DFT results

Calculations on Cmcm AgCuS(110) on Cmcm La3TaO7(100), fit 3 with r2SCAN+rVV10 yield a work of separation of 1.12 J/m², a shortest distance across of 1.98 Å and an interface dipole of 3.58 eV. Calculations on I-43m Ca4Al6O13(100) on Fm-3m MgO(100) with r2SCAN+rVV10 with HSE06 band edges yield a valence offset (film less substrate) of -1.02 eV and a conduction offset (film less substrate) of -2.12 eV. Calculations on a ZnSnAs₂(110)/BaSnO₃(110) stack with r2SCAN+rVV10 yield a work of separation of 1.29 J/m², a shortest distance across of 2.00 Å and an interface dipole of 0.722 eV. Calculations on a PtSi(011)/rhombohedral GeTe(112̄0) stack with r2SCAN+rVV10 yield a shortest distance across of 2.46 Å and an interface dipole of 0.533 eV. With r2SCAN+rVV10 with HSE06 band edges, we obtain for Au(001) deposited on Y₂O₃(110) an electron barrier of 3.31 eV. With r2SCAN+rVV10 with HSE06 band edges, we obtain for Gd₂BiO₂(001)/CuInS₂(110) (remark: this method failed a lab check: a barrier's change between two metals on one substrate; 4f levels left out) an electron barrier of -0.317 eV and a hole barrier of 1.51 eV. Calculations on a Ti₂AlC/Ga₂AsSb(110) Schottky junction with r2SCAN with HSE06 band edges (remark: this method failed a lab check: a barrier's change between two contacts on one III–V crystal; this method failed a lab check: a barrier's change between two nitrides or other such compounds on Si or Ge) yield an electron barrier of 0.0134 eV and a hole barrier of 0.398 eV. Calculations on TiGe₂(001)/As₂Se₃(010) with r2SCAN+rVV10 with HSE06 band edges (remark: this method failed a lab check: a barrier's change between two metals on one substrate) yield an electron barrier of 1.13 eV and a hole barrier of 0.834 eV.